{"formula": "NSiTa3", "sg": "Cmcm, orthorhombic", "xc": "r²SCAN", "shear modulus G [GPa]": 132, "elastic modulus (E) [GPa]": 339, "Poisson's ratio σ": 0.29, "crystal density [g/cm³]": 14, "K [GPa]": 264, "universal anisotropy": 0.20}
{"formula": "Fe15Mn", "sg": "Pm-3m, cubic", "xc": "r²SCAN", "log-log slope of magnetic moment versus volume": 0.74, "K [GPa]": 157}